First-principles data

We ran DFT-r2SCAN on a TaW7(100) slab (No. 123) (TaW3 termination above 4 W) and found that its work function Φ is 4.82 eV. When a BaRuO4F(021) slab (No. 2) (O termination above O, O, O and BaRuF, from the bulk band edges) is calculated with DFT-r2SCAN, the ionization potential (IP) is 5.71 eV. We ran r²SCAN+rVV10 with HSE06 band edges on N_{Se} in CsTeSe3 (No. 14) (lattice site 4e (0.12, 0.6, 0.47), growth environment where the defect forms most readily) (remark: further charges may be stable) and found that its formation energy (charge +1, Fermi level at VBM) is 3.69 eV, its formation energy (charge 0, Fermi level at VBM) is 3.47 eV and its formation energy (charge -1, Fermi level at VBM) is 3.69 eV. We ran DFT-HSE06 on an infinite-layer CaCuO2(100) slab (CaO termination above CuO, from the bulk band edges) and found that its CBM depth below vacuum is 2.19 eV. We ran r²SCAN+rVV10 on the (10-11) surface of hexagonal Na3Bi (P63/mmc) (ending in Na over 2 Na, from the bulk band edges) and found that its CBM depth below vacuum is 2.63 eV. When K3Cu2F7 (No. 139) is calculated with DFT-r2SCAN, the minimum Cu–F interatomic distance is 1.93 Å and the minimum K–F interatomic distance is 2.62 Å. We ran r²SCAN+rVV10 with HSE06 band edges on V_{Se} in ScSiSe3 (No. 148) and found that its unpaired-electron count n_unp at a net charge of +2 is 0.00, its unpaired-electron count n_unp at a net charge of +1 is 1 and its unpaired-electron count n_unp at a net charge of 0 is 0.00. We ran DFT-HSE06 on a nearest-neighbor C_{Si}–C_{i} pair in diamond cubic Si (remark: shallow levels aren't counted) and found that its maximum stable defect charge q is 0 e and its most negative stable charge state is -1 e.